DFT results

compound	space group	method	calculated band gap [eV]
ZnBeSe2	I-42d	HSEsol	3.45
BaHfIr5B2	P4/mmm	DFT (PBE)	0.00
YMnSi	P4/nmm	DFT (PBE)	0.00
MgNiGa2	Cmcm	DFT (PBE)	0.00
LaCl (lanthanum monochloride)	R-3m	r2SCAN+rVV10	0.00
Y2PdBi2	Pn-3m	DFT (PBE)	0.00
BiAs (bismuth arsenide)	R3m	HSE06 hybrid DFT	0.00
Ba3TiTe5	P63/mcm	DFT (PBE)	0.00
MnTh2GeO3	P4/nmm	r2SCAN meta-GGA	0.00
BaMg2Ge2	I4/mmm	r2SCAN meta-GGA	0.00
TlSr2NiO5	Ima2	r2SCAN+U	0.07
Te8IBr	P1	rev-vdW-DF2	0.46
BiBO3 (bismuth orthoborate)	R3m	HSE06+D3	4.57
Ba3P14	C2	r2SCAN+rVV10	1.32
CsAuF2	I4/mcm	r2SCAN meta-GGA	2.94
AgTaO3 (silver tantalate)	R-3c	r2SCANh	3.20